| crystal | space group | system | theory | result |
|---|---|---|---|---|
| trigonal CrTi2N3 | P-3m1 | applied [1-100]–[0001] shear of +6.75% | PET-OMat-S (machine-learned potential) | energy relative to the unstrained cell 19.62 meV/atom; shear stress 10.22 GPa |
| trigonal Ti2Se3Te | P3m1 | - | PBE+D3(BJ) | formation energy -0.89 eV/atom |
| monoclinic AgRuGd2O6 | P2_1/c | - | PBE+U | lattice constant a 5.488 Å; lattice constant b 5.945 Å; lattice constant c 9.667 Å; β of the conventional cell 122.0 ° |
| Zr2TiS6 | - | atomically thin sheet, in-plane uniaxial ε = -1.2%, ⊥ shortest lattice translation | HSE03 | electron affinity 5.37 eV |
| monoclinic Na2H2OSe | Pm | under 8 GPa | LDA | volume 11.7 Å³/atom |
| ThCr2Si2-type Ba122 | - | ε_[001] = +0.8%, uniaxial | optB88-vdW | density of states within about 0.2 eV of the Fermi level 0.629 states/eV per atom |
| cubic NbTaLi2O6 | Fm-3m | under 5 GPa | r2SCAN | volume 11.9 Å³/atom |
| tetragonal Au2Ti | I4/mmm | - | PBE | net magnetic moment 0.11 μB/atom |